{"compound": "RbKNaF3", "space_group": "No. 44", "method": "PBEsol", "remark": "doubtful: the cell and its end members may not have kept one structure", "energy of mixing ΔE_mix (reference states: RbNa2F3 and RbK2F3, both in space group Immm) [meV/atom]": 20.92}